First-principles data

r2SCAN run on amorphous InGaZnO4 of low density (4.75 g/cm³), Zn atom (neighbours O at 1.92, 1.97 and 2.03 Å; nearest metal Ga at 2.87 Å; 3.82 Å from the defect) at an O vacancy holding one H (charge 0; as H on metal; the missing O was bonded to 1 Ga and 3 Zn; nearest metals Ga at 1.6 Å, Zn at 1.8 Å, Zn at 2.2 Å, Zn at 3.7 Å and Zn at 3.8 Å) (remark: a learned potential made the glass; this form is never the stable one in HSE06) finished: s-orbital spin population in the atom's PAW sphere = 0.029 electrons, p-orbital spin population in the atom's PAW sphere = 0.033 electrons, net spin of d character in the atom's projector augmented-wave sphere = 0.017 electrons